Calculated properties

Sc4NiPdCu2 [R-3m, No. 166] was studied in r²SCAN, where its mean Bader basin volume (Sc) equals 11.2 Å³, its mean Bader basin volume (Ni) equals 22.5 Å³, its mean Bader basin volume (Pd) equals 25.8 Å³ and its mean Bader basin volume (Cu) equals 20.7 Å³.